Computed values

Compound; System; Method; Remark; Result
gaseous Ru(CO)3(OH2)⁺; cation of: aquatricarbonylruthenium; ωB97M-V//ωB97X-D3(BJ); -; lowest-energy spin multiplicity 2
gaseous MoEt⁺; rearranged, cation of: ethylmolybdenum; ωB97M-V//ωB97X-D3(BJ); -; lowest-energy spin multiplicity 5
gaseous Hf(NCO)⁻; anion of: (isocyanato)hafnium; ωB97M-V//ωB97X-D3(BJ); -; lowest-energy spin multiplicity 3
gaseous Ni(OAc)⁻; anion of: (acetato)nickel; ωB97M-V//ωB97X-D3(BJ); a ground state's spin is unsure; lowest-energy spin multiplicity 3
gaseous SnMe2Et⁺; cation of: ethyldimethyltin; ωB97M-V//ωB97X-D3(BJ); -; lowest-energy spin multiplicity 1
gaseous CoCp(CO)(PEt3); -; ωB97M-V//PBE0-D3(BJ); -; spin multiplicity 2S+1 of the electronic ground state 1
gaseous V(iBu)4; -; ωB97M-V//PBE0-D3(BJ); -; spin multiplicity 2S+1 of the electronic ground state 2
gaseous Os(CO)3; -; ωB97M-V//PBE0-D3(BJ); -; spin multiplicity 2S+1 of the electronic ground state 1
gaseous ReCp(CO)2(SMe2); -; ωB97M-V//PBE0-D3(BJ); -; spin multiplicity 2S+1 of the electronic ground state 1
gaseous TaCl3(OH)⁻; anion of: trichloro(hydroxo)tantalum; ωB97M-V//ωB97X-D3(BJ); spin-contaminated; lowest-energy spin multiplicity 1
gaseous Nb(OEt)2⁻; anion of: diethoxoniobium; ωB97M-V//ωB97X-D3(BJ); -; lowest-energy spin multiplicity 3
gaseous TaMe⁺; cation of: methyltantalum; ωB97M-V//ωB97X-D3(BJ); -; lowest-energy spin multiplicity 4
gaseous Mo(iPrCp)2H⁺; rearranged, cation of: hydridobis(isopropylcyclopentadienyl)molybdenum; ωB97M-V//ωB97X-D3(BJ); a ground state's spin is unsure; lowest-energy spin multiplicity 1
gaseous Ge(NMe2); -; ωB97M-V//PBE0-D3(BJ); -; spin multiplicity 2S+1 of the electronic ground state 2
gaseous SbH; -; ωB97M-V//PBE0-D3(BJ); -; spin multiplicity 2S+1 of the electronic ground state 3
gaseous Ir(cyclo[C(CH2)CHCHCHCH])(chd); chd: 1,3-cyclohexadiene; ωB97M-V//ωB97X-D3(BJ); -; 2S+1 (ground state) 2
gaseous InMe(SMe)⁺; cation of: (methanethiolato)(methyl)indium; ωB97M-V//ωB97X-D3(BJ); -; lowest-energy spin multiplicity 1
gaseous SiBrI; name: bromoiodosilylene; ωB97M-V//ωB97X-D3(BJ); -; lowest-energy spin multiplicity 1
gaseous SbEt⁺; cation of: ethylantimony; ωB97M-V//ωB97X-D3(BJ); -; lowest-energy spin multiplicity 2
gaseous Mo(CO)2(CNMe); name: dicarbonyl(methyl isocyanide)molybdenum; ωB97M-V//ωB97X-D3(BJ); -; lowest-energy spin multiplicity 1
gaseous Ti(OMe)⁻; anion of: methoxotitanium; ωB97M-V//ωB97X-D3(BJ); -; lowest-energy spin multiplicity 3
gaseous Fe(O2CH)2⁻; rearranged, anion of: bis(formato)iron; ωB97M-V//ωB97X-D3(BJ); -; lowest-energy spin multiplicity 4
gaseous GeF2(NH2)⁺; cation of: amidodifluorogermanium; ωB97M-V//ωB97X-D3(BJ); -; lowest-energy spin multiplicity 1
gaseous MoBr(CO)4⁺; cation of: bromotetracarbonylmolybdenum; ωB97M-V//ωB97X-D3(BJ); a ground state's spin is unsure; lowest-energy spin multiplicity 1